Simulation summary

ZrSeS$_{2}$, vanadium atom occupying a Zr lattice site (next to 4 S and 4 Se) in a sheet, substitution level 1/8
functional: GGA-PBEsol
remark: doubtful
conduction band minimum below the vacuum level: 4.84 eV

Mg2Ti3O8 (C2/m), (100) surface, 4.9 Å film
functional: PBE+U
conduction band minimum below the vacuum level: 1.99 eV

SnGeO4 (P21/c), (010) surface, 9.3 Å film
functional: PW91
conduction band minimum below the vacuum level: 6.37 eV

In$_{2}$SeS (No. 186), two-dimensional (2D) nanosheet, 2-layer slab
functional: r²SCAN+D3(BJ)
remark: doubtful
conduction band minimum below the vacuum level: 4.67 eV

Ba3SrBi2 (Immm), (100) surface, 10.6 Å film
functional: GGA-PBE
conduction band minimum below the vacuum level: 2.25 eV

Sc$_{3}$GaN$_{4}$(100) surface (No. 139), 11.2 Å thin film
functional: LDA
conduction band minimum below the vacuum level: 3.47 eV

Sb$_{2}$Se$_{2}$Te (No. 166), two-dimensional (2D) nanosheet, 2-layer slab
functional: PBE+D4
conduction band minimum below the vacuum level: 4.64 eV

MgCdZn2O4 (Amm2), (110) surface, 7.7 Å film
functional: GGA-PBE
conduction band minimum below the vacuum level: 4.63 eV

wurtzite ZnSe(10$\bar{1}$0) surface, 13.8 Å thin film
functional: HSE06@PBE
conduction band minimum below the vacuum level: 3.62 eV
experiment: ZnSe (F-43m): electron affinity 4.09 eV (300 K)

Na$_{2}$Zn$_{2}$S$_{3}$(010) surface (No. 14), 3.5 Å thin film
functional: SCAN
conduction band minimum below the vacuum level: 1.86 eV

1T-PtSe$_{2}$, two-dimensional (2D) nanosheet, 1L
functional: LDA
conduction band minimum below the vacuum level: 4.56 eV

A-type Y2O3 (P-3m1), (0001) surface, 17.4 Å film
functional: GGA-PBEsol
conduction band minimum below the vacuum level: 2.11 eV
experiment: Y2O3 (Ia-3): electron affinity 1.84 eV